According to r2SCAN+rVV10, cubic Cd1 Nd2 Te4 (Fd-3m) has a formation energy of -1.32 eV per atom.
At the r2SCAN+rVV10 level, monoclinic B7 N3 O6 (Cm) shows a formation energy of -2.11 eV per atom.